Simulation summary

At the RPBE//rev-vdW-DF2 level, Ru(acac)2(CO)2 adsorbed on Ru(10-15) precovered with 1.2 acac per nm² (1.69 nm² cell, acac: acetylacetonate) (remark: the same calculation in rev-vdW-DF2 missed its lab check on clean surfaces; an adsorbed state may be short-lived; it binds differently on the clean surface) shows a change in adsorbate binding energy from the clean surface (positive = weakened, negative = strengthened) of 2.07 eV.